First-principles data

When the zirconium titanium molybdenum selenide Zr2TiMoSe8 (P2/m) (uniaxially strained by -4.5% along [010]) is calculated with PBE+D3(BJ), the longest Se bond length in the first coordination shell is 2.674 Å and the avg. transverse strain εT is 0.960 %.

We ran r2SCAN on Cd3SeTe2 (C222) and found that its longest Se bond length in the first coordination shell is 2.725 Å.

When Zn3CdS3Se (Cm) (-0.8% equibiaxial strain in (001)) is calculated with PBE, the longest Se bond length in the first coordination shell is 2.510 Å and the out-of-plane strain ε⊥ for the (001) orientation is 0.788 %.

When Pd3Nb2Se8 (Pbam) (-2.4% biaxial strain in the (010) plane) is calculated with PBE, the longest Se bond length in the first coordination shell is 2.650 Å and the out-of-plane strain ε⊥ for the (010) orientation is 1.486 %.

When ordered PbS0.5Se0.5 (P2/m) (+1% equibiaxial strain in (010)) is calculated with PBEsol, the longest Se bond length in the first coordination shell is 3.070 Å and the out-of-plane strain ε⊥ for the (010) orientation is -0.741 %.

When Re2Mo2S5Se3 (Cm) (+1.2% equibiaxial strain in (100)) is calculated with PBE+D3(BJ), the longest Se bond length in the first coordination shell is 2.545 Å and the out-of-plane strain ε⊥ for the (100) orientation is -0.743 %.

When the lead cadmium selenide Pb3CdSe4 (C2/m) (+1.5% equibiaxial strain in (100)) is calculated with r2SCAN, the longest Se bond length in the first coordination shell is 3.232 Å and the out-of-plane strain ε⊥ for the (100) orientation is -1.607 %.

When Sn2Sb2Se5 (Cm) (uniaxially strained by -3% along [100]) is calculated with r2SCAN, the longest Se bond length in the first coordination shell is 3.259 Å and the avg. transverse strain εT is 0.634 %.